Calculated properties

| Compound | Symmetry | Theory | Remark | Result |
|---|---|---|---|---|
| orthorhombic Ag5VS4F2 | Amm2 | hybrid DFT (HSE06) | - | computed least direct gap 1.35 eV; computed band gap with spin-orbit coupling 1.09 eV |
| C14H14Zr | Cc | r2SCAN+rVV10 | - | computed least direct gap 3.60 eV |
| triclinic C13H12CrO5 | P-1 | hybrid DFT (HSE06) | - | computed least direct gap 4.19 eV; computed band gap with spin-orbit coupling 4.18 eV |
| monoclinic Na2LaHoTe4 | P2/m | r2SCAN+rVV10 | 4f levels left out | computed least direct gap 1.62 eV; computed band gap with spin-orbit coupling 1.34 eV; computed least direct gap with spin-orbit coupling 1.35 eV |
| Cs2O2 | Immm | GW (G0W0@r2SCAN) | - | computed least direct gap 4.00 eV; quasiparticle weight at valence top 0.74; quasiparticle weight at conduction bottom 0.85; computed band gap with spin-orbit coupling 3.95 eV; computed least direct gap with spin-orbit coupling 4.00 eV |
| monoclinic Ra2MoO3F4 | Cc | DFT (r2SCAN) | - | computed least direct gap 3.68 eV; computed band gap with spin-orbit coupling 3.64 eV |
| orthorhombic Sr6Ag3Fe5O10Se4 | C222 | hybrid DFT (HSE06) | - | computed least direct gap 1.16 eV |
| cubic Cs2LiBiF6 | Fm-3m | hybrid DFT (HSE06) | - | computed least direct gap 6.84 eV; computed band gap with spin-orbit coupling 4.96 eV; computed least direct gap with spin-orbit coupling 5.53 eV |